1. GdLuNi4Al10 (C2/m): DFT (PBEsol) magnetization M 0.44 Bohr magnetons per atom
2. (0 0 1)-oriented WCr2 surface (#139), 8.8 Å slab: r2SCAN meta-GGA magnetization M 0.93 Bohr magnetons per atom
3. (1 0 0)-oriented NaNiO2 surface (#59), 8.4 Å slab: DFT (PBEsol) magnetization M 0.25 Bohr magnetons per atom
4. Ca2RuAlO6 (Fm-3m): r²SCAN+D3(BJ) (remark: not the ground state) magnetization M 0.30 Bohr magnetons per atom
5. (10-10)-oriented CdCo2F6 surface (#162), 17.9 Å slab: r2SCAN meta-GGA magnetization M 0.67 Bohr magnetons per atom
6. Ag2Cr2SnS6 (#12): DFT (PBEsol) magnetization M 0.55 Bohr magnetons per atom
7. fluorite NpO2: HISS magnetization M 1.00 Bohr magnetons per atom
8. MnCu3Fe6Al6 (#5): DFT (PBEsol) magnetization M 0.19 Bohr magnetons per atom
9. DyTiGe, (001)-oriented film, t ≈ 8 Å, outermost Dy atoms replaced with Sc: PBEsol+SOC magnetization M 0.05 Bohr magnetons per atom
10. Fe2Ru3Co4Ni (Pm): DFT-LDA magnetization M 0.89 Bohr magnetons per atom
11. Mn3Fe4 (#12): HISS magnetization M 3.12 Bohr magnetons per atom
12. CrSb3S8 (#166): r²SCAN+rVV10+SOC magnetization M 0.16 Bohr magnetons per atom
13. (0001)-oriented CoNi2Cu2 surface (#164), 10.2 Å slab: r2SCAN meta-GGA magnetization M 0.62 Bohr magnetons per atom
14. MnAl3, (100)-oriented film, t ≈ 9 Å, outermost Al atoms replaced with In: HISS magnetization M 0.73 Bohr magnetons per atom
15. (11-20)-oriented CoRhF6 surface (#148), 5.0 Å slab: r²SCAN+rVV10 magnetization M 0.50 Bohr magnetons per atom
16. ZrCoHg (#189): WC (remark: doubtful) magnetization M 0.02 Bohr magnetons per atom
17. FeCo4Pt, (10-10)-oriented film, t ≈ 10 Å, outermost Co atoms replaced with Pd: r2SCAN meta-GGA magnetization M 1.52 Bohr magnetons per atom
18. (1 1 0)-oriented PuRu surface (#221), 9.4 Å slab: DFT-LDA (remark: doubtful) magnetization M 2.18 Bohr magnetons per atom
19. (0 1 0)-oriented SrCuMnSe3 surface (#11), 7.8 Å slab: HISS magnetization M 0.67 Bohr magnetons per atom
20. (0 1 0)-oriented Ru2Co2NiAl5 surface (#38), 6.1 Å slab: DFT (PBEsol) magnetization M 0.03 Bohr magnetons per atom
21. FeTaNbO6 (#8): r2SCAN meta-GGA magnetization M 0.44 Bohr magnetons per atom
22. (1 0 0)-oriented SrMn2C2 surface (#139), 7.1 Å slab: optB88-vdW magnetization M 0.58 Bohr magnetons per atom
23. (1 0 0)-oriented Sr2MnO3Cl surface (#129), 3.9 Å slab: DFT (PBEsol) magnetization M 0.57 Bohr magnetons per atom
24. GdLaO2 (R-3m): DFT (PBEsol) magnetization M 1.69 Bohr magnetons per atom
25. FeMoO4Cl (P4/nmm), sheet, 2 layers: HSE03 (remark: not the ground state) magnetization M 0.71 Bohr magnetons per atom
26. (0001)-oriented CrPd3Cu3 surface (#176), 4.4 Å slab: r2SCAN meta-GGA (remark: not the ground state) magnetization M 0.60 Bohr magnetons per atom
27. Tl2MnSiSe4 (I-42m), (100) surface, 7.9 Å film: DFT (PBEsol) (remark: not the ground state) magnetization M 0.62 Bohr magnetons per atom
28. (10-11)-oriented TiPt2Al4 surface (#166), 10.9 Å slab: MVS magnetization M 0.13 Bohr magnetons per atom
29. La4N2O, (11-20)-oriented film, thickness ≈ 9 Å, indices referred to the ordered cell, Gd substituted for the outermost La: HSE06 hybrid DFT magnetization M 1.69 Bohr magnetons per atom
30. (11-20)-oriented LaFeO3 surface (#167), 10.9 Å slab: HSE06 hybrid DFT magnetization M 1.00 Bohr magnetons per atom
31. Mn8CoNi3Al4 (#215): HSE06 hybrid DFT (remark: doubtful) magnetization M 0.33 Bohr magnetons per atom
32. CsK2OsO4 (#119): DFT (PBEsol) magnetization M 0.12 Bohr magnetons per atom